1. CaZr2TeO8 (space group Cmmm): SevenNet-l3i5+D3(BJ) (machine-learned potential) arithmetic mean of the Voigt and Reuss shear moduli 72.27 GPa, Young's modulus (Voigt–Reuss–Hill average) 189.8 GPa, ν (Hill average) 0.313, longitudinal sound speed in the polycrystalline material 7.242 km/s, transverse sound velocity v_t of the polycrystalline aggregate 3.779 km/s, θ_D from elastic constants 534.3 K
2. Cs2AlGaF8 (space group I4/mmm): r2SCAN volume per atom 15.6 Å³ per atom